B3PW91 run on ordered In0.25Ga0.75P0.5Sb0.5 in Cmm2, uniaxially strained by -3% along [100] (remark: doubtful: the gap is so narrow that the bands may be crossed or inverted) finished: calculated minimum direct energy gap = 0.093 eV
DFT-PBEsol run on CaO6Pb2Zr in P4mm finished: minimum optical phonon frequency ω_min at the Γ point (imaginary modes negative) = -89.70 1/cm